- La6Mn2InGaS14 (P3): r2SCAN+rVV10 (remark: not the ground state; doubtful) CBM effective mass 1.70 mₑ
- Hf₅Ru₄In (P4/mmm, #123), (110) facet, 9.0 Å thick film: r2SCAN WF 4.35 eV